Compound	Symmetry	System	Functional	Remark	Electron affinity (EA) [eV]
InCr3O4Cl4	Pmm2	sheet, 2 layers	LDA+U	doubtful	5.1
barium telluride (BaTe)	-	(110) slab, about 10 Å thick, with Pb for the outermost Ba	LDA	-	4.8